Computed values

formula	case	functional	remark	quadrupole coupling C_Q of ⁶⁷Zn [MHz]	field-gradient asymmetry η
amorphous In-Zn-O with In:Zn = 1:2	Zn atom (bonded to 4 O; 3.41 Å from the defect) at an O vacancy (charge +2; the missing O was bonded to 2 In and 2 Zn; nearest metals In at 2.2 Å, Zn at 2.2 Å, In at 2.3 Å, Zn at 2.8 Å and Zn at 3.4 Å)	DFT (r2SCAN)	such values missed their lab check; a learned potential made the glass	11.9	0.55
amorphous In-Zn-O with In:Zn = 1:1	Zn atom (bonded to 4 O; 2.47 Å from the defect) at interstitial H (charge +1; as a hydroxyl; nearest metals Zn at 2.5 Å, Zn at 2.5 Å, In at 2.6 Å, Zn at 2.9 Å and Zn at 2.9 Å)	DFT (r2SCAN)	such values missed their lab check; a learned potential made the glass	-25.7	0.77